When Sr on the Hf site paired with La on the Hf site (SrHf–LaHf) in m-HfO2 is calculated with HSE06 (remark: shallow levels aren't counted), the lower limit of the stable charge-state range is -3 e.